DFT results

a shorted capacitor of polar (Pca21) Hf0.5Zr0.5O2 (001) between O-ended IrO2(100) electrodes, 8 cation planes thick, ordered alloy, rutile IrO2 strained to fit the film, abrupt single-domain model, polarization counted from cubic fluorite, with 1/2 N added for each outermost cation at its top interface, at the bottom electrode / TASK on r²SCAN+rVV10 geometries (remark: the same calculation in r2SCAN+rVV10 missed its lab check; an electrode reconstructed; includes any change in the interface's bonding) / electron barrier with polarization pointing away from the electrode minus that with it pointing toward the electrode: 2.10 eV
ferroelectric o-phase (Pca21) Hf0.5Zr0.5O2 (001) layer between two grounded Mo-terminated MoN (0001) contacts, 8 cation planes thick, ordered alloy, NiAs-type MoN strained to fit the film, abrupt single-domain model, polarization counted from cubic fluorite / PBEsol on r²SCAN+rVV10 geometries (remark: the same calculation in r2SCAN+rVV10 missed its lab check; the electrode is strained by up to 8.1%; includes any change in the interface's bonding) / electron barrier with polarization pointing away from the electrode minus that with it pointing toward the electrode: -0.92 eV
(0001)-oriented wurtzite-type Al0.86B0.14N between W-terminated WN(0001) electrodes at zero bias, 8 cation planes thick, ordered alloy with zigzag chains of the rarer cation, NiAs-type WN strained to fit the film, single domain / RPBE on r²SCAN+rVV10 geometries (remark: the same calculation in r2SCAN+rVV10 missed its lab check; the electrode is strained by up to 5.5%; an interface reacted; includes any change in the interface's bonding) / electron barrier with polarization pointing away from the electrode minus that with it pointing toward the electrode: -0.30 eV
MFM capacitor at 0 V (ferroelectric: Pca21 Hf0.5Zr0.5O2 (111), both electrodes: Ir (111)), 6 cation planes thick, ordered alloy, fcc Ir strained to fit the film, abrupt single-domain model, polarization counted from cubic fluorite, with 1/2 O removed and 1/2 F added for each outermost cation at its top interface, at the bottom electrode / PBEsol with a finer k-mesh on r²SCAN+rVV10 geometries (remark: the same calculation in r2SCAN+rVV10 missed its lab check; includes any change in the interface's bonding) / electron barrier with polarization pointing away from the electrode minus that with it pointing toward the electrode: -0.16 eV
ferroelectric o-phase (Pca21) Hf0.5Zr0.5O2 (001) layer between two grounded Ti-terminated TiN (111) contacts, 8 cation planes thick, ordered alloy, at +1% biaxial strain, rock-salt TiN strained to fit the film, abrupt single-domain model, polarization counted from cubic fluorite / PBEsol with a finer k-mesh on r²SCAN+rVV10 geometries (remark: the same calculation in r2SCAN+rVV10 missed its lab check; includes any change in the interface's bonding) / electron barrier with polarization pointing away from the electrode minus that with it pointing toward the electrode: 0.05 eV
w-Al0.67Sc0.33N(0001) capacitor (W(110) electrodes, shorted, V = 0), 8 cation planes thick, ordered alloy with zigzag chains of the rarer cation, bcc W strained to fit the film, abrupt single-domain model, with 2/3 N added for each outermost cation at its top interface, at the top electrode / r²SCAN+rVV10 (remark: this method missed its lab check; an electrode reconstructed; includes any change in the interface's bonding) / electron barrier with polarization pointing away from the electrode minus that with it pointing toward the electrode: -0.12 eV / eff. screening length: -0.005 Å
a shorted capacitor of polar (Pca21) ZrO2 (001) between Mo(110) electrodes, 8 cation planes thick, bcc Mo strained to fit the film, abrupt single-domain model, polarization counted from cubic fluorite, with 1/2 N added for each outermost cation at its top interface, at the top electrode / PBEsol with a finer k-mesh on r²SCAN+rVV10 geometries (remark: the same calculation in r2SCAN+rVV10 missed its lab check; includes any change in the interface's bonding) / electron barrier with polarization pointing away from the electrode minus that with it pointing toward the electrode: 0.58 eV
shorted metal-ferroelectric-metal structure of Pca2_1 Hf0.5Zr0.5O2(001) with Mo(110) as top and bottom electrodes, 8 cation planes thick, ordered alloy, bcc Mo strained to fit the film, abrupt single-domain model, polarization counted from cubic fluorite, with 1/6 O added for each outermost cation at its top interface, at the bottom electrode / PBEsol on r²SCAN+rVV10 geometries (remark: the same calculation in r2SCAN+rVV10 missed its lab check; includes any change in the interface's bonding) / electron barrier with polarization pointing away from the electrode minus that with it pointing toward the electrode: -0.03 eV